DFT results

Within HSE, Ni on Y's site in cubic Y2O3 (space group Ia-3) (on the Y site with 6 O neighbours at a mean 2.28 Å, net spin 2 μB at charge -1 and 1 μB at charge -2, in a metastable form at charge -2) (remark: one vibration describes it poorly; such values missed their lab check) is found to have a Huang Rhys factor (charge -1, from the geometry of charge -2) of 80, an effective phonon energy (charge -1, along the -1/-2 configuration coordinate) of 21 meV and an effective phonon energy (charge -2, along the -1/-2 configuration coordinate) of 19 meV.

Within HISS, In on Si's site next to interstitial Ni in diamond cubic Si (space group Fd-3m) (net spin 1 μB at charge 0 and 0 μB at charge -1, in a metastable form at charge 0) (remark: one vibration describes it poorly; such values missed their lab check) is found to have a Huang Rhys factor (charge 0, from the geometry of charge -1) of 35, an effective phonon energy (charge 0, along the 0/-1 configuration coordinate) of 14 meV, a Huang Rhys factor (charge -1, from the geometry of charge 0) of 44 and an effective phonon energy (charge -1, along the 0/-1 configuration coordinate) of 11 meV.

C on O's site in monoclinic ZrO2 (space group P21/c) (on the O site with 4 Zr neighbours at a mean 2.21 Å, net spin 0 μB at charge 0 and 1 μB at charge -1, in a metastable form at charge 0) was studied in HISS (remark: one charge is never the lowest (negative U); a lower electronic state was found; one vibration describes it poorly; from an extrapolated curve; such values missed their lab check), where its Huang Rhys factor (charge -1, from the geometry of charge 0) equals 100.